Compound; Space group; Method; ⟨dNN⟩ (K site, 6-fold coordination) [Å]
GaIn2KI4; No. 10; DFT (PBEsol); 3.404